r2SCAN gives Sc3RhGaAl2Ge2 (Amm2) a critical temperature T_c (Coulomb pseudopotential μ* = 0.10) of 0.00 K and a critical temperature T_c (Coulomb pseudopotential μ* = 0.16) of 0.00 K.